Calculated properties

defect complex of an oxygen vacancy and an added sulfur atom near the a-La2O3/a-SiO2 heterointerface, 1.8 Å into the amorphous La2O3 from interface 1 / hybrid DFT (HSE06) (remark: one site in one model; a metastable level; the glass itself may hold the carrier; includes a wider rearrangement of the stack; its depth differs with its charge; a broken-symmetry spin state; this method missed its lab check) / thermodynamic charge-state transition energy (-1/-2) measured from the valence band top of amorphous La2O3 4.63 eV